rev-vdW-DF2 run on CdHRaTl [P4/nmm] finished: ΔE_f = -0.3 eV/atom
r2SCAN+rVV10 run on B₂RaS₄ [I4] finished: magnetic moment per atom = 0.0 μ_B/atom